{"formula": "Cs2Rb2Mg4Sb3As", "sg": "I4mm, tetragonal", "xc": "HISS", "bulk modulus [GPa]": 20}
{"formula": "Na3Li3Zn2NiO6", "sg": "P31m, trigonal", "xc": "MN15-L", "total magnetic moment per atom [μB per atom]": 0.1}
{"formula": "ZrNb2Pt", "sg": "Ama2, orthorhombic", "case": "P = 1.5 GPa", "xc": "PET-MAD-S 1.6 (machine-learned potential)", "atomic volume [Å³ per atom]": 18}
{"formula": "Ga3AlSe3S", "sg": "P3m1, trigonal", "case": "+1.5% (0001) biaxial strain", "xc": "HSE06+D3", "a-axis lattice constant [Å]": 3.764, "unit-cell edge length c [Å]": 32.35, "crystallographic density Dx [g cm⁻³]": 4.226, "mean nearest-neighbour distance [Å]": 2.436, "shortest Ga–neighbor distance in the first coordination shell [Å]": 2.383, "largest Ga–ligand distance in the first coordination shell [Å]": 2.502}
{"formula": "Ni2GaSnAl", "sg": "P2/m, monoclinic", "xc": "DFT-r2SCAN", "a-axis lattice constant [Å]": 5.008, "unit-cell edge length b [Å]": 4.145, "unit-cell edge length c [Å]": 7.182, "crystallographic density Dx [g cm⁻³]": 7.413, "mean nearest-neighbour distance [Å]": 2.463, "conventional-cell β [degrees]": 90.41}
{"formula": "TaNiGe", "sg": "P4/nmm, tetragonal", "xc": "DFT-r2SCAN", "atomic volume [Å³ per atom]": 14}
{"formula": "Zr5Al2C3", "sg": "R-3m, rhombohedral", "xc": "HSEsol", "electronic DOS in a window of about ±0.2 eV centered on the Fermi energy [states/eV per atom]": 0.220}
{"formula": "nitronium nitrate (N2O5)", "sg": "P63/mmc", "case": "at 2 GPa", "xc": "LMBJ", "remark": "doubtful", "directional harmonic mean hole mass ⟨1/mh*⟩⁻¹ [m_e]": 5.545}
{"formula": "Ti3AuIn2", "sg": "P4/mmm", "xc": "DFT-HSE06", "remark": "doubtful: it includes the strain energy of another functional's geometry", "formation enthalpy [eV per atom]": -0.2}
{"formula": "wurtz-kesterite Ag2ZnSiS4", "case": "+0.5% axial strain in the [001] direction", "xc": "B3PW91", "calculated energy gap [eV]": 3.3, "experimental value": "unstrained Ag2ZnSiS4 (Pc): optical gap = 3.28 eV"}
{"formula": "HfTiPt9In", "sg": "I4/mmm, tetragonal", "case": "P = 8 GPa", "xc": "LDA (VWN)", "calculated energy gap [eV]": 0.0}
{"formula": "MnIr4CuGa2", "sg": "P4/mmm, tetragonal", "xc": "PET-OMat-S (machine-learned potential)", "remark": "not the ground state", "formation enthalpy [eV per atom]": -0.3}
{"formula": "Hf3Si", "sg": "Pmmn, orthorhombic", "xc": "DFT-r2SCAN", "atomic volume [Å³ per atom]": 19}
{"formula": "Co4Ga3Al", "sg": "R-3m, rhombohedral", "xc": "MACE-MPA-0 (machine-learned potential)", "bulk modulus [GPa]": 182}
{"formula": "Pd5Cu", "sg": "P-62m, hexagonal", "xc": "DFT-HSE06", "atomic volume [Å³ per atom]": 15}
{"formula": "NpSn3", "sg": "P4/mmm, tetragonal", "xc": "DFT-HSE06", "total magnetic moment per atom [μB per atom]": 0.0}